Simulation summary

* kesterite CdCu2GeSe4: HSE06 mass per unit volume 5.550 g cm⁻³, average nearest-neighbor distance 2.438 angstrom, lattice constant a 5.722 angstrom, unit-cell edge length c 11.48 angstrom, average distance from the Cd site to its 4 nearest neighbors 2.639 angstrom [measured: CdCu2GeSe4 (stannite, I-42m): density 5.707 g/cm³ (300 K, X-ray)]
* C2H6N10S2 (P-1, no. 2), pressure: 3 GPa: rVV10 (remark: without LO-TO splitting) highest Γ-point phonon frequency 3078 cm-1
* Ba2BiVN4 (P4mm, no. 99): WC (remark: doubtful: it includes the strain energy of another functional's geometry) heat of formation -0.45 eV atom⁻¹
* wurtzite MnTe (P6_3mc, no. 186), biaxially strained by +2% in the (10-10) plane, cell otherwise fixed: LAK (remark: not the ground state) largest on-site spin moment 4.467 μ_B [measured: unstrained MnTe (NiAs type, P63/mmc): ordered moment 5 μB (for Mn)]